Sc3Be8P8 [P-3m1]
functional: r2SCAN, at 300 K with vibrations
equilibrium volume at 300 K (r2SCAN + phonons): 14.98 Å3/atom

RbTaMoO6 [P4_1]
functional: r2SCAN, at 300 K with vibrations
equilibrium volume at 300 K (r2SCAN + phonons): 15.76 Å3/atom

Na2AuAs [Cmcm]
functional: r2SCAN, at 300 K with vibrations
equilibrium volume at 300 K (r2SCAN + phonons): 23.06 Å3/atom

Na2Pd3In [R-3m]
functional: r2SCAN, at 300 K with vibrations
equilibrium volume at 300 K (r2SCAN + phonons): 19.48 Å3/atom

LuCoC2 [Amm2]
functional: r2SCAN, at 300 K with vibrations
equilibrium volume at 300 K (r2SCAN + phonons): 11.39 Å3/atom

ordered TaNiGe0.125Si0.875 [Pm]
functional: r2SCAN, at 300 K with vibrations
equilibrium volume at 300 K (r2SCAN + phonons): 13.44 Å3/atom

PbBiO2I [Cmcm]
functional: r2SCAN, at 300 K with vibrations
equilibrium volume at 300 K (r2SCAN + phonons): 23.31 Å3/atom

NaBaIrH6 [F-43m]
functional: r2SCAN, at 300 K with vibrations
equilibrium volume at 300 K (r2SCAN + phonons): 13.70 Å3/atom